hexagonal CdZn2S2Se (10-10) in P6_3mc, no. 186, 10.3 Å slab
functional: DFT-HSE06
E_vac − E_VBM: 6.39 eV